Computed values

1. cubic perovskite cesium lead bromide, at 4.5 GPa: PBE calculated bandgap energy 0.8 eV
2. hexagonal InGaO2 (space group P63/mmc): LDA calculated bandgap energy 0.0 eV
3. Rh3Si2 (space group P-3m1), -3% biaxial strain in the (10-10) plane: PBEsol calculated bandgap energy 0.0 eV
4. monoclinic GeSiO4 (space group C2): HSE06@PBE calculated bandgap energy 6.5 eV